Calculations on CaMg2As2O8 in P-3, No. 147 with optPBE-vdW (remark: doubtful) yield an orientationally averaged effective hole mass (harmonic average) of 8.635 m₀.
Calculations on RbSiH3 in P21/m with N12 yield an orientationally averaged effective hole mass (harmonic average) of 1.033 m₀, a shear modulus (VRH average) of 6.23 GPa, an E_VRH of 15.34 GPa, a VRH Poisson's ratio of 0.231, a polycrystalline longitudinal sound velocity of 2.900 km s⁻¹ and a transverse sound velocity vt of the polycrystalline aggregate of 1.715 km s⁻¹.
With r2SCAN, we obtain for Bi2Te2O7 in C2/m, No. 12 (remark: doubtful) an orientationally averaged effective hole mass (harmonic average) of 1.492 m₀.
With PBEsol, we obtain for Zn2HgSTe2 in Imm2, No. 44 (remark: doubtful: the gap is so narrow that the bands may be inverted) an orientationally averaged effective hole mass (harmonic average) of 0.076 m₀.
With WC, we obtain for MgTiO3 in Cmc21, No. 36 an orientationally averaged effective hole mass (harmonic average) of 1.629 m₀.
Calculations on Cs4AuCl3 in Pm-3m with r²SCAN+SOC yield an orientationally averaged effective hole mass (harmonic average) of 0.577 m₀.
With r2SCAN, we obtain for YSeF in P-6m2, No. 187 an orientationally averaged effective hole mass (harmonic average) of 0.526 m₀.
With PBEsol, we obtain for ordered Rb0.25K0.5Na0.25Br in P2/m, No. 10 an orientationally averaged effective hole mass (harmonic average) of 1.208 m₀, a shear modulus (VRH average) of 8.20 GPa, an E_VRH of 21.01 GPa, a VRH Poisson's ratio of 0.281 and a polycrystalline longitudinal sound velocity of 2.963 km s⁻¹.
Calculations on Rb3Ag2I5 in Immm with LDA (remark: doubtful) yield an orientationally averaged effective hole mass (harmonic average) of 0.770 m₀.
Calculations on ordered Ba0.75Ca0.25S in P4/mmm, No. 123 with r2SCAN (remark: doubtful) yield an orientationally averaged effective hole mass (harmonic average) of 0.632 m₀.
Calculations on Ba3GeO5 in P-43m, No. 215 with r²SCAN+D3(BJ) (remark: doubtful) yield an orientationally averaged effective hole mass (harmonic average) of 1.080 m₀.
With r2SCAN, we obtain for BeInAlSe2S2 in C2, No. 5 (remark: doubtful) an orientationally averaged effective hole mass (harmonic average) of 0.606 m₀.
Calculations on BaBeGeO4 in Cm with r2SCAN (remark: doubtful) yield an orientationally averaged effective hole mass (harmonic average) of 2.160 m₀.
With PBEsol, we obtain for Cd3PbS3Te in P3m1, No. 156 an orientationally averaged effective hole mass (harmonic average) of 0.322 m₀.
With r2SCAN, we obtain for NaIn2Cl3 in Immm, No. 71 an orientationally averaged effective hole mass (harmonic average) of 0.634 m₀.
With PBEsol, we obtain for ordered In0.6Ga0.4P in Imm2, No. 44 an orientationally averaged effective hole mass (harmonic average) of 0.158 m₀, a shear modulus (VRH average) of 38.79 GPa, an E_VRH of 98.85 GPa, a VRH Poisson's ratio of 0.274 and a Vickers hardness predicted by an empirical model of 5.857 GPa.
Calculations on MgGeTeO6 in P312, No. 149 with r2SCAN (remark: doubtful) yield an orientationally averaged effective hole mass (harmonic average) of 3.006 m₀.
With PBEsol, we obtain for ordered Cd0.6Zn0.4S0.2Te0.8 in Cm, No. 8 an orientationally averaged effective hole mass (harmonic average) of 0.167 m₀.
With HSE06, we obtain for Cs2ZnCl4 in I4/mmm, No. 139 (remark: doubtful) an orientationally averaged effective hole mass (harmonic average) of 7.167 m₀.
Calculations on Sr3NF3 in P21/m with MS1 (remark: doubtful) yield an orientationally averaged effective hole mass (harmonic average) of 4.982 m₀.
With BLYP, we obtain for K2AcSbSe4 in P2/m, No. 10 an orientationally averaged effective hole mass (harmonic average) of 1.009 m₀.
With r2SCAN, we obtain for In4GaAl3As8 in I-4m2 an orientationally averaged effective hole mass (harmonic average) of 0.141 m₀.
Calculations on SrZn2O3 in Cmmm, No. 65 with r2SCAN (remark: doubtful) yield an orientationally averaged effective hole mass (harmonic average) of 0.888 m₀.
With rMS-RPBEl, we obtain for IrPO4 in I41md, No. 109 an orientationally averaged effective hole mass (harmonic average) of 1.987 m₀.
Calculations on ordered SiSe0.5S1.5 in P-3m1, No. 164 with r²SCAN+D4 yield an orientationally averaged effective hole mass (harmonic average) of 0.502 m₀ and a mixing energy relative to SiS2 and SiSe2 in the P-3m1 structure of 12.08 meV/atom.
Calculations on CaTl2GeSe4 in I-42m with BEEF-vdW yield an orientationally averaged effective hole mass (harmonic average) of 0.624 m₀, a single-crystal elastic constant C11 of 34.48 GPa, a single-crystal elastic constant C12 of 10.21 GPa, a single-crystal elastic constant C13 of 14.22 GPa and a single-crystal elastic constant C33 of 58.33 GPa.
Calculations on ordered SnS1.75Te0.25 in R3m, No. 160 with r²SCAN+SOC yield an orientationally averaged effective hole mass (harmonic average) of 0.616 m₀.
With PBEsol, we obtain for B6AsP3Sb2 in P1, No. 1 an orientationally averaged effective hole mass (harmonic average) of 0.270 m₀, a shear modulus (VRH average) of 124.5 GPa, an E_VRH of 288.1 GPa, a maximum zone-centre phonon frequency ω_max of the modelled cell of 775.8 cm-1, a mixing energy relative to B3As2Sb and B3P2Sb in the Imm2 structure of 2.853 meV/atom and a VRH Poisson's ratio of 0.157.
With r2SCAN, we obtain for MgTl2SiTe4 in I-42m, No. 121 an orientationally averaged effective hole mass (harmonic average) of 0.546 m₀.
With HLE17, we obtain for CuHg2AlS4 in I-42m, No. 121 an orientationally averaged effective hole mass (harmonic average) of 3.909 m₀.
With r2SCAN, we obtain for MgZnGeSeS3 in P1, No. 1 (remark: doubtful) an orientationally averaged effective hole mass (harmonic average) of 0.560 m₀.
Calculations on SrMg2TeO6 in R-3, No. 148 with r2SCAN (remark: doubtful) yield an orientationally averaged effective hole mass (harmonic average) of 2.580 m₀.